DFT results

When aqueous [Ca(SO4)(H2O)5] (pentagonal bipyramidal, singlet, ligand bound by 2 sulfuryl O; ligand, in any protonation state: sulfate) is calculated with B3LYP-D4/C-PCM with 12 explicit outer waters, the mean bond length from Ca to the ligand's sulfuryl O is 2.468 Å, the mean bond length from Ca to water is 2.433 Å, the number of hydrogen bonds donated to the outer waters is 9 and the number of hydrogen bonds accepted from the outer waters is 6.